DFT results

[r²SCAN] Si, C_i–N_Si center, charge -1 (remark: such values missed their lab check; one k-point can split like atoms by about 0.3 eV; the frozen core may make Si's shifts 10 to 20% too large): initial-state ΔBE(Si 2p) vs. defect-free crystal (single atom at r = 3.2 Å from defect center) = -0.43 eV, initial-state Si 2p BE shift vs. pristine bulk (one atom at 3.7 Å from the defect center, lower-valued of 2 distinct environments there) = -0.38 eV, initial-state Si 2p core-level binding energy shift relative to the pristine crystal for an atom 3.7 Å from the defect center (higher value of 2 inequivalent site types at that distance) = -0.15 eV, initial-state ΔBE(Si 2p) vs. defect-free crystal (single atom at r = 3.8 Å from defect center) = -0.41 eV, average change in silicon 2p binding energy from its perfect-crystal value for 2 atoms 4.4 Å from the defect center (initial-state approximation) = -0.40 eV, initial-state ΔBE(Si 2p) vs. defect-free crystal (single atom at r = 4.7 Å from defect center) = -0.32 eV